First-principles data

Q: What does DFT (r2SCAN) give for VNiCuZn in P4mm?
A: The (ρλ)_max (worst transport axis) is 12.6 ×10⁻¹⁶ Ω m².

Task: estimate the r2SCAN+rVV10 result for Ca(NH3)2(BH4)2 in Pbcn.
Answer: E above hull 0.0 meV per atom, crystal binding energy relative to isolated atoms 3.43 eV/atom and density 1.11 g cm⁻³

Task: estimate the DFT (r2SCAN) result for Pd5Pt6Ga in Immm.
Answer: ε″ (interband, 3 eV) 11 and ε″ (interband, 5 eV) 4.8

Q: What does DFT (r2SCAN) give for SrTm2S4 in Pnma?
A: The bulk elastic modulus is 69 GPa.

Q: What does DFT (r2SCAN) give for Ga2HfF6 in P42/mnm?
A: The Ga 4s orbital occupancy per atom is 1.8, the centre of gravity of the occupied Ga 4s states with respect to the top of the valence band is -1.58 eV, the Ga 4p orbital occupancy per atom is 0.4, the centre of gravity of the occupied Ga 4p states with respect to the top of the valence band is -3.70 eV, the Hf 5d orbital occupancy per atom is 1.5 and the centre of gravity of the occupied Hf 5d states with respect to the top of the valence band is -5.17 eV.

Task: estimate the DFT (r2SCAN) result for YPt4Ga6 in P-6m2.
Answer: ωp 5.00 eV, root-mean-square Fermi velocity 6.76 ×10⁵ m/s, ρλ 14.5 ×10⁻¹⁶ Ω m², smallest principal plasma frequency 4.44 eV, maximum plasma energy ħω_p 5.96 eV and ρ0λ along the best axis 10.8 ×10⁻¹⁶ Ω m²

Task: estimate the DFT (r2SCAN) result for Sr2MnPd3Sn4 in P-4m2.
Answer: net magnetic moment μ 0.00 μB per atom

Q: What does DFT (r2SCAN) give for SmNiC2 in Amm2 (remark: metallic, and in good metals electrons carry most of the heat)?
A: The carrier thermal conductivity at 300 K according to the Wiedemann–Franz law is 11 W m⁻¹ K⁻¹, the bulk-to-shear modulus ratio is 1.62, the speed of longitudinal sound waves is 6.21 km s⁻¹, the sound velocity vT (shear mode) is 3.61 km s⁻¹, the vm is 4.01 km s⁻¹, the ΘD is 511 K and the minimum lattice thermal conductivity is 1.4 W m⁻¹ K⁻¹.

Q: What does r2SCAN+rVV10 give for Sc(OH)I2·5H2O in P-1?
A: The m*h (9° off [1−1−1]) is 7.1 m0 and the effective mass of holes at 17° to the a-axis is 18 m0.

Task: estimate the r2SCAN+rVV10 result for K3BeZr6Cl15 in C2/c.
Answer: ΔHf -2.06 eV/atom

Q: What does DFT (r2SCAN) give for Hf2ZrN2 in R-3m?
A: The mean Bader basin volume V_Bader of Hf is 17.2 Å3, the mean Bader basin volume V_Bader of Zr is 11.4 Å3 and the mean Bader basin volume V_Bader of N is 12.3 Å3.

Task: estimate the hybrid DFT (HSE06) result for Gd5C6Cl3 in C2/m.
Answer: computed Eg 0.00 eV

Task: estimate the r2SCAN+rVV10 result for Rb2K2ZnP2 in R-3m.
Answer: mean Bader basin volume V_Bader of Rb 32.5 Å3, mean Bader basin volume V_Bader of K 25.7 Å3, mean Bader basin volume V_Bader of Zn 28.1 Å3 and mean Bader basin volume V_Bader of P 48.8 Å3

Task: estimate the DFT (r2SCAN) result for Zr2CrIn in P4/mmm.
Answer: ħω_p (intraband, unscreened) 3.38 eV, minimum unscreened ħω_p over polarizations 2.67 eV, lowest plasmon energy 15.61 eV, solar energy absorption of an opaque layer 46 %, VLT (10 nm film) 16 % and hyperbolic spectral bandwidth Δ(ħω) 0.00 eV

Task: estimate the DFT (r2SCAN) result for Ba3Mg2Ag4 in C2/m.
Answer: ħω_p (intraband, unscreened) 3.29 eV, minimum unscreened ħω_p over polarizations 2.60 eV, lowest plasmon energy 8.01 eV, −ε1/ε2 at 633 nm 0.98, solar energy absorption of an opaque layer 33 % and VLT (10 nm film) 45 %

Q: What does DFT (r2SCAN) give for TiCu2Au in F-43m?
A: The Re εr at 633 nm wavelength is -1.7 and the imaginary permittivity ε″ at 633 nm is 15.

Q: What does DFT (r2SCAN) give for Ni14CuIn in Amm2?
A: The Vzz(Cu) is 2.89 ×10²¹ V/m², the EFG asymmetry (Cu) is 0.53, the magnitude of e²qQ/h at the Cu site is 15.4 MHz, the highest Cu NQR frequency is 8.04 MHz, the Vzz(In) is -3.31 ×10²¹ V/m² and the EFG asymmetry (In) is 0.00.

Q: What does DFT (r2SCAN) give for Na4SrCl6 in Cmcm?
A: The ΔHf is -2.29 eV/atom.

Q: What does r2SCAN+U give for Ca5Cr3O12Cl in P63?
A: The net magnetic moment μ is 0.05 μB per atom.

Q: What does DFT (r2SCAN) give for Mg2FeGa3 in Cmcm?
A: The mean Bader basin volume V_Bader of Mg is 6.4 Å3, the mean Bader basin volume V_Bader of Fe is 17.7 Å3 and the mean Bader basin volume V_Bader of Ga is 22.3 Å3.

Q: What does DFT (r2SCAN) give for SrCaAu2Zn2 in P-3m1?
A: The (ρλ)_max (worst transport axis) is 32.3 ×10⁻¹⁶ Ω m².

Q: What does DFT (r2SCAN) give for Sc3Zr in P63/mmc?
A: The optical absorption per unit volume of a small spherical particle in water between 400 and 700 nm is 15 μm²/μm³ and the optical absorption per unit volume of a small spherical particle in water between 700 and 1350 nm is 5.2 μm²/μm³.

Q: What does DFT (r2SCAN) give for MgRuIr6 in P4/mmm?
A: The Ru 4d orbital occupancy per atom is 7.2, the occupied Ru 4d band centre relative to EF is -3.59 eV, the Ir 5d orbital occupancy per atom is 7.9 and the occupied Ir 5d band centre relative to EF is -3.43 eV.

Task: estimate the DFT (r2SCAN) result for Fe4Zn in Fmmm.
Answer: ε″ (interband, 3 eV) 12 and ε″ (interband, 5 eV) 6.3